DFT results

r2SCAN gives a Ga atom (bonded to 4 O; 2.97 Å from the defect) at interstitial H (charge -1; as H on metal; nearest metals Zn at 1.7 Å, Zn at 1.8 Å, Ga at 3.0 Å, Ga at 3.0 Å and Zn at 3.2 Å) in InGaZnO$_{4}$ with an amorphous structure (remark: not checked against measurements; a learned potential made the glass; usually not the lowest form at this charge; without the cell's charged background, about 0.2 eV higher per unit of positive charge; with the core hole its sign may differ) an initial-state contribution to the Ga 1s binding energy shift from the average over Ga atoms in the defect-free film of 0.15 eV and an initial-state Ga 1s core-level binding energy shift relative to the same atom in the defect-free structure of 0.01 eV.
r2SCAN+rVV10 gives a rearranged form of α-cristobalite SiO2(101) with NH2, after replacing 2.5 NH2 per nm² by Cl (1.63 nm² cell) (remark: the surface is metastable, as it has a lower form) a pre-modification mean Bader charge of surface Si that becomes bonded to 1 added Cl of 3.33 e, an average Bader charge on surface Si atoms with 1 added Cl, after surface modification of 3.30 e, a starting mean length of the surviving Si–O back bonds at surface Si to which 1 added Cl will be bonded of 1.622 Å and a mean Si–O back-bond length after modification, intact back bonds of surface Si bonded to 1 added Cl of 1.608 Å.